First-principles data

CdSe(111) slab in F-43m, slab thickness 21.2 Å, surface cell 1×1, ions relaxed, plane spacing d = 2.65 Å at the cut, as-cut terminations Cd and Se; r2SCAN (remark: may depend on the slab's thickness; on a k-mesh that may miss the band edges); theoretical slab E_g (incl. surface states) 0.00 eV
reconstructed amorphous InGaZnO4 with OH, plus 1.7 HCl per nm², recoil ejection of GaCl from the surface, T = 0 K, supercell area 1.16 nm², outward normal recoil of the whole GaCl species, with its Ga atom 1.71 Å deeper than the topmost atom and 3 Ga–O bonds to the surface; r2SCAN (remark: a learned potential made the glass; on a coarse k-mesh that may miss the band edges); theoretical band gap E_g of the slab prior to recoil 1.79 eV
pristine Si(100) in the p(2×2) buckled-dimer reconstruction after an uptake of 1.7 H atoms nm⁻², recoil ejection of H from the surface, hydrogen at the very top of the slab, attached through 1 H–Si bond, recoiling perpendicularly outward, 0 K, 1.18 nm² cell; r2SCAN (remark: on a coarse k-mesh that may miss the band edges); theoretical band gap E_g of the slab prior to recoil 0.65 eV
surface obtained by adding 1.5 Cl atoms per nm² to the bare (110) face of GaAs, recoil ejection of AsCl from the surface, T = 0 K, supercell area 1.35 nm², outward normal recoil of the whole AsCl species, with its As atom 1.99 Å deeper than the topmost atom and 3 As–Ga bonds to the surface; r2SCAN (remark: on a coarse k-mesh that may miss the band edges); theoretical band gap E_g of the slab prior to recoil 1.73 eV